DFT results

At the r2SCAN+rVV10 level, BaC2S2O6F6 in C2/c shows a field gradient Vzz (S) of -1.14 ×10²¹ V/m², a field gradient's asymmetry (S) of 0.58, a quadrupole coupling size (S) of 1.92 MHz and a highest NQR line (S) of 1.01 MHz. At the r2SCAN level, Ni3Pd2Se8 in C2/m shows a magnetic moment of 0.0 μB/atom.